First-principles data

Task: estimate the LDA on r2SCAN+rVV10 geometries result for the short-circuited TiN(111)/wz-Al0.67Sc0.33N(0001)/TiN(111) heterostructure with each electrode terminated by its Ti plane (8 cation monolayers, minority cation in zigzag chains, rock-salt TiN adapted to the film's in-plane lattice, sharp single-domain model, top contact with its interfacial metal plane replaced by Ru, polarization pointing from the top interface toward the bottom) (remark: the same calculation in HSE06 missed its lab check; the electrode is strained by up to 5.6%; an electrode reconstructed).
Answer: n-type Schottky barrier with polarisation pointing away from the interface 1.37 eV, electron barrier height for polarization directed toward the interface 1.30 eV, hole barrier height for polarization directed away from the interface 1.42 eV and p-type Schottky barrier with polarisation pointing towards the interface 1.48 eV

Q: What does LDA on r2SCAN+rVV10 geometries give for a Wulff-shaped particle of α-PbO2-type (Pbcn) GeO2 (Δμ(H2O) of -1.5 eV w.r.t. an isolated water molecule at 0 K, bulk and surface contributions only) (remark: the same calculation in r2SCAN+rVV10 missed its lab check; rough under about 2 nm)?
A: The equivalent sphere diameter below which it is more stable than the rutile (P42/mnm) phase (at that phase's density) is 1.5 nm.

Q: What does LC-ωPBE-D3(BJ)/SMD//B3LYP-D4 give for the aqueous oxidation of the Ge-Si bond of GeH2(SiH3)-SiH3 (a cluster model of SiGe) by H2O2 (4 further explicit waters, etchant at 1 mol/L, an alternative to the lowest path found, one-step oxidation) (remark: this method missed its lab check; ωB97M-V's barriers for Ge and SiGe are far above those from measured etch rates)?
A: The Δ‡G at 25 °C (greatest increase from the reactants or any preceding local minimum) is 159.7 kJ/mol.

Q: What does DFT-PBEsol give for Li/Ti co-doped zinc-blende GaN (12.5% Li and 25% Ti, as fractions of cation sites) (0 GPa, Ga30Ti12Li6N48 quasirandom supercell, single configuration) (remark: not checked against measurements)?
A: The energy difference from the wurtzite phase, E − E_wurtzite is 81.2 meV per formula unit.

Q: What does PBE0-D3(BJ)/SMD//B3LYP-D4 give for aqueous-phase scission of the silicon–oxygen bond in Si(OH)2F-OSi(OH)3 (a molecular model for SiO2) by HF (microsolvated by 2 extra waters, 1 mol/L etchant, associative route) (remark: this method missed its lab check; the change with temperature is unreliable)?
A: The log10(k_Eyring/s⁻¹) per bond at 80 °C with 1 mol/L etchant is 5.0.

Q: What does PBEsol on HSE06 geometries give for the boron-boron pair (B(Mg)–B(Mg)) in periclase (MgO) (charge -1, spin 1/2, about C2v symmetry, nucleus: O with 5 Mg at 1.91 to 2.06 Å, 2.54 Å from the atom with the most spin, mean of 2 alike)?
A: The a_iso(¹⁷O) is -98.4 MHz, the ¹⁷O dipolar hyperfine coupling T (A∥ = a_iso + 2T) is -12.4 MHz, the ¹⁷O quadrupole coupling constant is 2.01 MHz and the site spin magnetisation (Voronoi-cell integration) is 0.086 electrons.

Q: What does rev-vdW-DF2 give for the reaction Co(iPr-dad)2* → Co(CH3CH(CH3)NCHCNCH(CH3)CH3)(iPr-dad)* + H* on Co/Si-terminated CoSi(100) precovered with 5.1 Cl per nm² (1.56 nm² cell, iPr-dad: 1,4-diisopropyl-1,4-diazabutadiene) (remark: the barrier may be far too high, as the path may not begin at the reactant's lowest pose)?
A: The d_TS(C-H), breaking bond is 1.70 angstrom, the TS imaginary mode frequency with a frozen slab (absolute value) is 642 cm⁻¹, the Bader charge on the adsorbate in the transition state (net) is 0.73 e and the ZPE difference between transition state and initial state is -0.16 eV.

Task: estimate the DD-r2SCAN result for substitutional cobalt on the titanium site (Co(Ti)) in tetragonal SrTiO3 (μ_tot(q = +1) = 2 μB, μ_tot(q = 0) = 1 μB) (remark: the same atoms are lower as another defect; the spin is unsure; depends on the cell's size; may include a distortion of the host itself; such values missed their lab check).
Answer: reorganisation energy λ for q = +1, starting at the q = 0 equilibrium geometry 0.80 eV, electron–phonon coupling strength (Huang–Rhys factor) in charge state +1, from the geometry of charge state 0 17, effective vibrational energy ħΩ of the charge +1 state along the +1/0 configuration coordinate 36 meV, reorganisation energy λ for q = 0, starting at the q = +1 equilibrium geometry 0.90 eV, electron–phonon coupling strength (Huang–Rhys factor) in charge state 0, from the geometry of charge state +1 21 and effective vibrational energy ħΩ of the charge 0 state along the +1/0 configuration coordinate 34 meV

Task: estimate the DFT-r2SCAN result for a Si dangling bond with mixed back-bonding (two O, one Si) near SiO2-covered Si(110) (1.4 Å into the amorphous SiO2 from interface 1, total charge 0, reaction: Si-F + H2O → Si-OH + HF) (remark: one path at one site in one model; not checked against measurements).
Answer: initial-state energy relative to the isolated neutral passivated site and gas-phase H2O -0.42 eV

Task: estimate the optB86b-vdW on r2SCAN geometries result for substitutional osmium on the titanium site (Os(Ti)) in TiAlN2 (I4_1/amd, No. 141) (ordered alloy) (remark: not checked against measurements).
Answer: dissolution energy of Os with elemental bulk Os and Ti as reference states 5.00 eV

Q: What does DD-PBE0 on HSE06 geometries give for the nitrogen-niobium pair (N(O)–Nb(Zr)) in baddeleyite (ZrO2) (charge +1, spin 1/2, on the O site with 3 Zr at a mean 2.09 Å, about C1 symmetry, nucleus: Zr with 6 O at 2.03 to 2.27 Å and 1 N at 2.25 Å, 2.25 Å from the atom with the most spin) (remark: hardly checked against measurements for such a metal; this charge is never the stable one; the isotropic part lacks core polarization)?
A: The axial hyperfine parameter b of ⁹¹Zr (defined by A∥ = a + 2b) is 0.47 MHz.

Q: What does DFT-HSE06 give for an O vacancy near the interface of Hf0.5Zr0.5O2/SiO2 on Si(001) (1.7 Å into the amorphous Hf0.5Zr0.5O2 from interface 2, the first interface of SiO2 with Hf0.5Zr0.5O2, at a site bonded to 3 Hf) (remark: one site in one model)?
A: The net spin magnetic moment in charge state +1 is 1 Bohr magnetons, the shortest distance between Hf atoms on opposite sides of the vacancy, charge state +1 is 3.32 angstrom and the largest local magnetic moment by Hirshfeld analysis, on Hf, charge state +1 is 0.29 Bohr magnetons.

Q: What does ωB97X-D3(BJ) give for the gas-phase ligand exchange Mo((CH3)3CN)2(N(CH3)2)2 + SiH(CH3)3 → MoH((CH3)3CN)2(N(CH3)2) + Si(CH3)3(N(CH3)2)?
A: The S(TS) − S(separated reactants) at 298 K and 1 bar on the singlet spin surface is -233.5 J/(mol K) and the ΔZPE‡ (singlet, relative to separated reactants) is 11.5 kJ/mol.

Task: estimate the ωB97X-D3(BJ) result for gaseous Ta((CH3)3CN)(N(CH3)2)2(OOH).
Answer: electric dipole moment 2.39 D

Task: estimate the DFT-r2SCAN result for the cadmium-tin pair (Cd(Ga)–Sn(Ga)) in hexagonal GaN (charge 0, atom: N with 2 Ga at 1.91 Å, 1 Sn at 2.01 Å and 1 Cd at 2.21 Å, 2.0 Å from the defect).
Answer: ground-state Bader charge of N -1.58 e and defect-induced change in the Bader charge on nitrogen 0.03 e

Task: estimate the DFT-HSE06 result for the carbon-silicon pair (C(O)–Si(Hf)) in polar orthorhombic HfO2 (Pca2_1, No. 29) (charge -1, spin 1/2, on the O site with 4 Hf at a mean 2.18 Å, about C1 symmetry, nucleus: O with 4 Hf at 2.11 to 2.29 Å, 2.75 Å from the atom with the most spin) (remark: this charge is never the stable one; the electron may be partly the host's own; the sign means little, as η is near 1).
Answer: ¹⁷O quadrupole coupling constant -1.01 MHz and η 0.92

Q: What does DFT-r2SCAN give for the molybdenum-vacancy pair (Mo(In)–V(In)) in cubic In2O3 (In sites with 6 O ligands, mean bond length 2.19 Å, and 6 O ligands, mean bond length 2.19 Å, net spin moment 0 μB when the charge is +2 and 1 μB when it is +1, metastable geometry at charge +1) (remark: one charge is never the lowest (negative U); the host also self-traps holes; such barriers missed their lab check, and real ones can be far lower)?
A: The hole capture barrier E_b (classical, CCD, initial charge state q = +1) is 0.17 eV.

Q: What does DFT-r2SCAN give for Pca2₁ Hf0.5Zr0.5O2 with 3.12% Zn on cation sites, compensated by vacancies on 1.56% of O sites ((111)-oriented film at 0% epitaxial strain, biaxial, one Zr16Hf15ZnO63 special quasirandom structure, uniform switching through the Pbcm phase, oxygen ions passing through the cation planes) (remark: the same calculation in r2SCAN+rVV10 missed its lab check; real films switch at far lower fields)?
A: The homogeneous-switching coercive field from the path's steepest slope, forward is 16.5 MV/cm and the intrinsic coercive field from the maximum slope of the switching path, backward is 16.0 MV/cm.

Task: estimate the r2SCAN+rVV10 result for a ferroelectric Pca2_1 HfO2(001) film sandwiched between Zr(0001) electrodes under short-circuit conditions (8 cation planes thick, hcp Zr strained to fit the film, abrupt single-domain model, polarization counted from cubic fluorite, at the interface that the polarization points toward) (remark: not checked against measurements; the electrode is strained by up to 7.1%; an electrode reconstructed).
Answer: O(film)–Zr(electrode) contacts per unit interface area 20.4 per nm², shortest contact distance between film O and electrode Zr atoms 2.18 angstrom, mean separation of film O and electrode Zr atoms in contact across the interface 2.29 angstrom, Hf(film)–Zr(electrode) contacts per unit interface area 31.8 per nm², shortest contact distance between film Hf and electrode Zr atoms 2.89 angstrom and mean separation of film Hf and electrode Zr atoms in contact across the interface 3.39 angstrom

Q: What does DFT-r2SCAN give for an O atom (bonded to 2 In and 1 Ga at 1.86 to 2.18 Å) in indium gallium oxide (amorphous, 1 In per 1 Ga) (pristine, quenched model 8) (remark: such values missed their lab check; a learned potential made the glass)?
A: The electric quadrupole coupling constant C_Q of the O-17 nucleus is 5.41 MHz and the quadrupole asymmetry parameter η is 0.36.

Task: estimate the rev-vdW-DF2 result for gaseous La(C17H29)2(BH4) (C17H29 has SMILES CC(C)(C)c1cc(C(C)(C)C)[c-](C(C)(C)C)c1) (from the crystal with space group C2/c, 2 formula units per primitive cell, hypothetical packing copied from the Dy analogue).
Answer: electric dipole moment 3.20 D, mean bond length ⟨d(La–C)⟩ 2.858 angstrom and mean bond length ⟨d(La–B)⟩ 2.658 angstrom

Task: estimate the RPBE//rev-vdW-DF2 result for Cu(acac)2* -> Cu(acac)* + acac* on θ-CuAl2(001) (Al-terminated), CH3CH(CH2)CH3 precoverage 1.6 per nm² (1.83 nm² cell, acac: acetylacetonate) (remark: the surface itself rearranges; counts from the reactant's rearranged layer; the clean surface's value is doubtful; it binds differently on the clean surface).
Answer: transition-state energy relative to that on the clean surface, both referenced to the gas phase -0.09 eV

Task: estimate the B3LYP-D4/C-PCM result for the second transition state in the aqueous oxidation of the Si-C bond of Si(OH)2F-CH2SiH3 (a cluster model of SiC or SiCO) by peracetic acid (3 further explicit waters, etchant at 1 mol/L, multistep oxidation; at this point: C-O forms, Si-C breaks, O-O breaks and H transfer).
Answer: distance between the central Si and the leaving C 2.008 angstrom and imaginary frequency (absolute value) 536 cm⁻¹

Q: What does PBEsol ΔSCF on r2SCAN+rVV10 geometries give for a surface O atom (bonded to Ir, and to C and Ir of the adsorbate; 0.8 Å above the adsorbate-free surface's top heavy atom) beside intact adsorbed (1,3-cyclohexadiene)(methylcyclopentadienyl)iridium on Ir(111)-(2×2) with 0.25 ML of O in fcc sites (areal coverage of 0.98 per square nanometer) (remark: its lab check passed, but had no case like this; partly dissociated, with a bond stretched by over 18%; a bond of the surface opens)?
A: The BE(O 1s) relative to the Fermi edge with single-line experimental calibration is 530.91 eV.

Task: estimate the RPBE//rev-vdW-DF2 result for the reaction Ru(Me-amd)2(CO)2* → Ru(Me-amd)(CO)2* + Me-amd* on Ru(0001) precovered with 5.0 O per nm² (1.59 nm² cell, Me-amd: N,N'-dimethylacetamidinate).
Answer: transition-state energy referenced to the vapour-phase reactant 0.76 eV

Q: What does ωB97X-D3(BJ) give for gaseous CuH(CH3O)(acac) (acac: acetylacetonate) (remark: a species has a lower, rearranged form)?
A: The electric dipole moment is 2.84 D.

Task: estimate the LC-ωPBE-D3(BJ)/SMD//B3LYP-D4 result for the aqueous cleavage of the Zr-O bond of Zr(OH)3-OZr(OH)3 (a cluster model of ZrO2) by HF2⁻ (4 further explicit waters, etchant at 1 mol/L, a path on which the metal first binds the new group) (remark: this method missed its lab check; the metal has fewer neighbors than in many solids, so may react far more easily than its film; the metal may hold too few waters; ωB97M-V's barriers on metals are below measured ones; forms with a further bridge, which can be much lower, were left out).
Answer: Δ‡G at 25 °C (greatest increase from the reactants or any preceding local minimum) 58.4 kJ/mol and log10(k_Eyring/s⁻¹) per bond at 25 °C with 1 mol/L etchant 2.6

Task: estimate the DFT-r2SCAN result for interfacial S at coincident Ru(0001)/TiN(001) (area per solute 1.01 nm², supercell with 16:11 surface cells, rotation angle 4.3°, in-plane strains in TiN of 3.1% and -0.2%) (remark: not checked against measurements; an idealized interface, with no sites tried inside the TiN).
Answer: E_seg,min (from a bulk Ru substitutional site, negative if bound) -2.49 eV

Q: What does RPBE//r2SCAN+rVV10 give for the etch step (*NH)3SiF + CH3F(g) → (*NH)2SiF2 + *NH(CH3) (CH3F breaking the Si-N back bond; NH in place of three of the site's O neighbours) on α-cristobalite SiO2(101) with a single-silanol density of 4.9 × 10^14 cm⁻² (A = 1.63 nm² per surface cell) (remark: r2SCAN+rVV10 missed its lab check on barriers)?
A: The reverse activation barrier relative to an intermediate is 2.62 eV.

Task: estimate the rev-vdW-DF2 result for the band of the Si-N stretch of NH2 bonded to Si (2 modes per cell) at the reacting site before the step N-H* + SiMe3(NMe2) → N-SiMe3* + HNMe2 on NH2/NH-terminated β-Si3N4(10-10) (4.5 NH2 nm⁻², 4.5 NH nm⁻²) (A_cell = 1.3 nm²) (remark: such values missed their lab check in r2SCAN+rVV10).
Answer: intensity-weighted mean harmonic frequency 816 cm⁻¹

Task: estimate the r2SCAN+rVV10 on rescaled rev-vdW-DF2 geometries result for upward diffusion of subsurface sulfur at the Ni/Si-terminated (111) facet of NiSi (b < a < c setting, 1.3 S/nm², from the most stable site 2.15–4.3 Å deep to the most stable site within 2.15 Å of the surface) (remark: not checked against measurements; a host atom moved far off its site; metastable, as a structure with a displaced host atom lies over 1 eV lower; the saddle leads to a state with a displaced host atom; not the effective barrier, as the route passes a lower minimum that would trap the atom).
Answer: energy of the saddle point relative to the starting site, without zero-point energy 0.01 eV

Q: What does HISS give for O_i near the a-La2O3/a-SiO2 interface (2.0 Å into the amorphous SiO2 from interface 1, bonded to 1 La + 1 O + 1 Si at charge 0, bonded to 2 Si at charge -2) (remark: one site in one model; shallow levels aren't counted; includes a wider rearrangement of the stack)?
A: The stable charge state at the VBM of amorphous La2O3 is 0.00 e and the defect charge state with the Fermi level at the conduction band edge of amorphous La2O3 is -2 e.